DFT results

transition-state theory on optB88-vdW//r²SCAN+rVV10 predicts that the reaction O-H* + Si2Cl6 → O-Si(SiCl3)Cl2* + HCl at a full inhibitor layer of (dimethylamino)trimethylsilane (bound by SiMe3(NMe2) + H* → SiC3H9* + C2H7N; 2.8 per nm²) on amorphous SiO₂ with 4.1×10¹⁴ OH/cm² (1.45 nm² cell, gas at 10 Pa) (remark: not checked against measurements; one patch of a glass that a learned potential made; the slab has a lower form; with estimated vibrations) has a lg(k/s⁻¹) for the reaction starting from the adsorbed state, 400 °C of -7.1. r²SCAN molecular dynamics gives the recoil ejection of SiH from the surface of H/Si(100)-(2×1) (two H per dimer, one on each atom) (kick along the outward normal to the group SiH as a whole, which has 3 Si-Si bonds to the surface and whose Si lies 1.39 Å below the highest atom, 1.18 nm² cell at 0 K) (remark: not checked against measurements) an outward E_kin of SiH after escape (estimate for 9.638 eV recoil) of 0.01 eV and an outward E_kin of SiH after escape (estimate for 10.24 eV recoil) of 1.13 eV. rev-vdW-DF2 predicts that the reaction Co(EtCp)2(g) → Co(s) + 19/2 C(s) + 9/2 CH4(g) (remark: this method missed its lab check, putting depositions too far uphill) has an electronic reaction energy ΔE_r of -5.18 eV, a free energy change of the reaction at 200 °C, 1 bar of each gas of -7.31 eV, a free energy change of the reaction at 300 °C, 1 bar of each gas of -7.70 eV and a free energy change of the reaction at 400 °C, 1 bar of each gas of -8.08 eV. rev-vdW-DF2//r²SCAN+rVV10 gives SiMe3(NMe2) adsorbed on amorphous HfO2 with 6.7 OH per nm² (coverage 0.84 per nm², intact) (remark: not checked against measurements; one small patch, and a learned potential made the glass) an adsorption energy E_ads (negative = exothermic) of -0.92 eV. r²SCAN predicts that P on O's site in ZnInGaO4 (space group R3m) (on the 3a site with 3 Ga neighbours at a mean 1.91 Å) has a nearest-neighbour distance d_NN of P (neighbour: O), charge +5 of 1.53 Å, a magnitude of the P displacement from its lattice site for defect charge +5 of 1.52 Å, a nearest-neighbour distance d_NN of P (neighbour: O), charge +3 of 1.55 Å, a magnitude of the P displacement from its lattice site for defect charge +3 of 1.84 Å, a nearest-neighbour distance d_NN of P (neighbour: O), charge +1 of 1.66 Å and a magnitude of the P displacement from its lattice site for defect charge +1 of 0.70 Å. LDA on r²SCAN+rVV10 geometries predicts that a free-standing (100) film of 10 cation layers cut from α-PbO2-type (Pbcn) TiO2 (indexed on a 4.5 × 5.5 × 4.9 Å cell, bare) (remark: not checked against measurements; these methods wrongly put other TiO2 phases below rutile) has an energy above the bulk P42/mnm rutile phase of 224.8 meV per cation and a parent-crystal energy referenced to the bulk P42/mnm rutile phase of -28.2 meV per cation. ωB97M(2)//PBE0-D3(BJ) gives the gas-phase reaction ZrCl(OH)3 → ZrCl(OH)2 + OH (remark: not checked against measurements) a ΔH_diss(298 K) of the bond of 521.4 kJ/mol. r²SCAN molecular dynamics gives the recoil ejection of Mg from the surface of bare MgO(100) (kick along the outward normal to the Mg atom, which has 5 Mg-O bonds to the surface and lies 0.04 Å below the highest atom, 1.41 nm² cell at 0 K, one trajectory after a recoil of 12.64 eV) a Mg restoring force (t = 62.32 fs) of 1.36 eV/Å and a Mg restoring force (t = 86.32 fs) of 0.34 eV/Å. LAK + Boltzmann transport gives RuSi(110) (CsCl structure) roughened with 0.5 ML of native adatoms randomly placed on lattice sites (mean of 2 samples, 96 Å² surface cell) (remark: the same calculation in r2SCAN missed its lab check on pure metals; a wider cell would probably scatter more) a degree of diffuse electron scattering, 1 - p (0 when purely specular) of 0.581, a thickness-normalized surface resistivity contribution, Δρ·t per surface, thick film, current-direction average of 18.77 μΩ cm nm, a surface-scattering contribution to the resistivity–thickness product per surface, thick-film limit, current along [001] of 17.33 μΩ cm nm and a surface-scattering contribution to the resistivity–thickness product per surface, thick-film limit, current along [11̄0] of 20.22 μΩ cm nm. HSE06 gives a near-interfacial V_O center in the Al₂O₃ (amorphous)/β-Ga₂O₃(2̄01) stack (1.1 Å into the β-Ga2O3 from interface 1, total charge +2, reaction: H in the O vacancy + H on a nearby anion → the vacancy + H2) (remark: one path at one site in one model; the reactants have a lower arrangement; not checked against measurements) a forward reaction barrier of 0.49 eV and a reaction energy, ΔE of 0.27 eV. LAK ΔSCF on r²SCAN geometries gives an O atom (bonded to 2 Si at 1.71 Å and 1 Ti at 2.19 Å; 2.1 Å into the amorphous SiO2 from the electrode's outer plane) in a stack of TiN(001)/a-SiO₂/TiN(001) MIM structure with 1.7 added oxygen atoms per nm² (remark: atoms' shifts narrowly missed their lab check; one small model of the interface; the shift's zero is unsure by a few tenths of an eV) an O 1s BE shift (reference: mean peak position in amorphous SiO₂, 3–5.5 Å from the metal) of 0.01 eV. r²SCAN+rVV10 predicts that an unsupported 8-cation-layer ZrO₂ (011) slab cleaved from the centrosymmetric orthorhombic Pbcn phase (indexed on a 5.0 × 5.6 × 5.2 Å cell, with 2 H2O taken up on each face per 38 Å² cell) (remark: not checked against measurements; the Pbcn crystal isn't quite a minimum; it may have no barrier to the lower form; only metastable) has an interlayer spacing between cation layers 1 and 2 (numbered from the surface, averaged over both faces) of 1.825 Å, an interlayer spacing between cation layers 2 and 3 (numbered from the surface, averaged over both faces) of 1.912 Å, an interlayer spacing between cation layers 3 and 4 (numbered from the surface, averaged over both faces) of 1.897 Å and an interlayer spacing between cation layers 4 and 5 (numbered from the surface, averaged over both faces) of 1.911 Å. a collision-limit estimate on ωB97M-V//PBE0-D3(BJ) predicts that the gas-phase reaction GeMe3Cl → GeMe3 + Cl (remark: not checked against measurements) has a log10 k_∞ (s⁻¹), upper bound, 200 °C of -31.3, a log10 k_∞ (s⁻¹), upper bound, 300 °C of -22.9 and a log10 k_∞ (s⁻¹), upper bound, 400 °C of -17.0. PBEsol predicts that interstitial H at the metastable form of the coincidence interface of C54 TiSi2(001) with N-terminated TiN(111) (one solute atom per 1.38 nm², matched at 7:19 surface cells, rotated by 4.2°, TiN strained by -3.1% and -3.6%, with a the shortest axis and c the longest) (remark: the same calculation in r2SCAN missed its lab check; an idealized interface, with no sites tried inside the TiN; the clean interface may be only metastable; the fracture surfaces are metastable; the conductor would break within itself first) has a solute-induced change in the work of separation per solute atom in the Rice-Wang model, solute on the TiSi₂ side after fracture (negative = embrittling) of -0.83 eV. binary-encounter-Bethe (BEB) theory on Hartree-Fock orbitals with an ωB97M-V threshold gives gaseous SbBr (name: antimony monobromide) (remark: not checked against measurements) a maximum total EI cross section of 9.26 Å² and an incident electron energy at maximum ionization cross section of 52 eV. BEEF-vdW + harmonic transition-state theory on rescaled rev-vdW-DF2 geometries and vibrations gives inward diffusion of H at the Co/Si-terminated CoSi2(110) surface (1.2 H atoms/nm², from its most stable site on the surface to that up to 2.15 Å deep, no tunneling) (remark: not checked against measurements) a log10 of the rate coefficient in 1/s at 200 °C of 1.6, a log10 of the rate coefficient in 1/s at 300 °C of 3.7 and a log10 of the rate coefficient in 1/s at 400 °C of 5.1. r²SCAN on r²SCAN+rVV10 geometries gives a surface Mo atom (bonded to O and 10 Mo, and to N of the adsorbate; 1.2 Å below the adsorbate-free surface's top heavy atom; one of 2 alike) beside intact adsorbed N2O on Mo(110)-(2×1) with 0.5 ML of O in threefold hollow sites (coverage 0.89 per nm²) (remark: at best metastable, as a reacted form is lower) a Bader atomic charge q(Mo) in the electronic ground state of 0.62 e, a final-state partial charge on Mo from Bader analysis, including the charge of the core hole of 0.18 e and a spread of the Mo 3d5/2 initial-state shifts across like atoms (highest minus lowest) of 0.06 eV. r²SCAN+rVV10 predicts that wz-AlN with a cation-site In concentration of 16.7% (stress-free, one quasi-random Al40In8N48 cell, lowest unconstrained path found for polarization reversal in 48 formula units) (remark: not checked against measurements) has an activation barrier for ferroelectric switching of 93.6 meV per formula unit. transition-state theory on r²SCAN+rVV10 predicts that RuO4 adsorbed on a full inhibitor layer of hexafluoroacetylacetone (enol) (bound by Hhfac + NH2* → C5HO2F6* + NH3; 1.7 per nm²), less one molecule per cell, on amorphous Si3N4 with 4.3 NH2 and 4.3 NH per nm² (1.16 nm² cell) (remark: not checked against measurements; one patch of a glass that a learned potential made; the slab has a lower form; with estimated vibrations) has a molecular desorption activation energy from the local Arrhenius slope at 250 °C of 0.67 eV, a log10 of the prefactor of molecular desorption in s⁻¹ at 250 °C of 15.4, a common logarithm of k_des in s⁻¹ for the molecularly adsorbed species leaving intact at 150 °C of 7.4, a common logarithm of k_des in s⁻¹ for the molecularly adsorbed species leaving intact at 250 °C of 8.9 and a common logarithm of k_des in s⁻¹ for the molecularly adsorbed species leaving intact at 350 °C of 9.9. TASK on r²SCAN geometries gives Si-doped InP (F-43m, 6.1×10²⁰ cm⁻³, 3.12% of In sites substituted) (periodic array of neutral dopants, at the undoped r2SCAN+rVV10 lattice, no spin-orbit coupling) (remark: not checked against measurements) an energy shift on doping of the lowest component of the split conduction band minimum of -0.162 eV, a spectral weight of the lowest sublevel of the split CBM of 86 %, a ΔE of the second-lowest split CBM level (doped minus undoped) of 0.375 eV and a spectral weight of the second-lowest level of the split conduction band edge of 11 %. ωB97M-V//ωB97X-D3(BJ) predicts that the gas-phase dissociation Zn(acac)2⁺ → Zn(acac) + acac⁺ (rearranged) (acac: acetylacetonato) (remark: not checked against measurements) has a ΔE of dissociation at 0 K of 4.62 eV. ωB97M-V//ωB97X-D3(BJ) predicts that gaseous CF3NF2 (name: pentafluoromethylamine) has an E(cation//cation) − E(cation//neutral) of -1.26 eV. r²SCAN predicts that an O atom (bonded to 2 Si at 1.64 to 1.70 Å with an angle of 102°; 3.6 Å from the defect's centre; 3.2 Å into the amorphous SiO2 from the electrode's outer plane) at Cl on O's site (2.0 Å into the amorphous SiO2 from the electrode's outer plane) in a stack of amorphous SiO2 between Mo(110) electrodes with 1.8 more O per nm² (remark: one small model of the interface; the stack has a lower, rebuilt form; includes a wider rearrangement of the stack; atoms move off their sites) has a net atomic charge of O from Bader analysis of the ground state of -1.67 e and a change in the atom's electron count on creating its core hole, for bands within about 1 eV of the Fermi level of -0.03. optB88-vdW//rev-vdW-DF2 predicts that the dissociation of adsorbed CH₃C(O)CHO into adsorbed CH₃C(O)CO and H on Cu(111) (remark: not checked against measurements) has a reaction energy with each species adsorbed separately of 0.59 eV. PBE0-D3(BJ)//ωB97X-D3(BJ) predicts that the gas-phase ion-pair formation e⁻ + InMe2(vinyl) → InMe(vinyl)⁺ + CH3⁻ + e⁻ (remark: not checked against measurements) has a thermochemical onset at 0 K of 8.57 eV. LAK + Landauer transport predicts that the asymmetric 43.2° grain boundary (5 -8 4)/(-10 -2 1) (Σ35) in CsCl-type RuAl (remark: the same calculation in r2SCAN missed its lab check on pure metals' clean boundaries; a form of nearly equal energy has another resistance) has a RA of 1.60 fΩ m², an average electron reflection coefficient, incident from the (5 8̄ 4) grain of 69.1 %, an average electron reflection coefficient, incident from the (1̄0 2̄ 1) grain of 66.8 % and an area-normalised Landauer conductance, G/A of 0.4251 ×10¹⁵ S/m². PBE0-D3(BJ)/SMD//B3LYP-D4 with no outer waters predicts that the aqueous-phase complexation of [ZrF₅(H₂O)]⁻ with F⁻ yielding [ZrF₆]²⁻ and H₂O (remark: the same calculation in ωB97M-V/SMD missed its lab check; the method's mean absolute error on like measurements is 8.8 log units) has a common logarithm of the equilibrium binding constant at 25 °C of 16.0. ωB97M-V//ωB97X-D3(BJ) gives FeF₂⁻ formation through loss of neutral CO in DEA to gaseous FeF₂(CO) (remark: not checked against measurements) a thermochemical onset at 0 K of -1.08 eV. r²SCAN-D4//ωB97X-D3(BJ) gives the gas-phase dissociative electron attachment e⁻ + SnMe → Sn + CH3⁻ (remark: not checked against measurements; an atom's spin-orbit lowering may be too small) a thermochemical onset at 0 K of 2.24 eV. r²SCAN-D4//ωB97X-D3(BJ) gives the gas-phase dissociative electron attachment e⁻ + SbH2(OMe) → SbH2⁻ + OCH3 (remark: not checked against measurements) a thermochemical onset at 0 K of 1.23 eV. r²SCAN gives a free-standing (100) slab, 0.52 nm thick, of AsNb (space group No. 109) (3 atomic layers, 300 K, current along [010], by projection on atomic spheres) (remark: magnetic here, unlike the bulk, perhaps spuriously) a fraction of the ballistic conductance carried by layer 1 from the top (Nb/As) of 35.4 % and a fraction of the ballistic conductance carried by layer 2 from the top (Nb/As) of 29.3 %. r²SCAN predicts that an O atom (bonded to 3 In and 1 Ga; 2.79 Å from the defect) at an O vacancy holding one H (charge -1; as H on metal; the missing O was bonded to 2 In and 1 Ga; nearest metals Ga at 2.0 Å, In at 2.7 Å, In at 3.0 Å, In at 3.1 Å and In at 3.4 Å) in amorphous oxide with a metal composition of In:Ga:Zn = 10:1:1 (remark: such values missed their lab check; a learned potential made the glass; it may ionize in a larger cell; metals trap two of the electrons, and in HSE06 such forms are almost never as stable as charge +1; includes a lasting rearrangement of the glass) has a ¹⁷O quadrupole coupling constant (C_Q) of -1.97 MHz and an EFG asymmetry parameter η of 0.68.